DFT results

Q: What does PBE give for In6PAs2Sb3 (Cm) (-1% biaxial strain in the (100) plane)?
A: The density of states within about 0.4 eV of the Fermi level is 0.408 states/eV per atom, the energy relative to the unstrained cell is 1.435 meV/atom and the mean in-plane stress, positive in tension is -0.617 GPa.

Task: estimate the PBE result for O$_{3}$PbTi (P4/mbm).
Answer: density 8.051 g/cm³, mean distance to the nearest neighbour 2.145 Å, lattice constant a 5.613 Å, lattice constant c 3.969 Å and shortest distance from Pb to another atom 2.786 Å
In the lab, O3PbTi (P4mm) shows a density of 7.94 g/cm³.

Q: What does PET-OMat-S (machine-learned potential) give for HfO$_{5}$W (Pm) (remark: without LO-TO splitting)?
A: The top optical phonon is 856 cm⁻¹.

Task: estimate the rVV10 result for Sc2Ge2Te5 (P-3m1).
Answer: theoretical band gap 0.72 eV

Task: estimate the PBE result for HgSeTeZn (R3m).
Answer: energy of formation -0.38 eV per atom

Q: What does SevenNet-l3i5 (machine-learned potential) give for CoLa$_{2}$O$_{4}$ (Cmce) (Cmca starting structure)?
A: The energy relative to the I4/mmm structure is -17.15 meV/atom.

Task: estimate the PBE result for Al$_{3}$As$_{2}$Ga$_{3}$P$_{4}$ (Pmm2) (-1% axial strain in the [010] direction).
Answer: theoretical smallest direct gap 1.467 eV

Q: What does RPBE+D3+SOC give for a 2D slab of BeCSeSi (remark: doubtful)?
A: The electron affinity is 4.17 eV.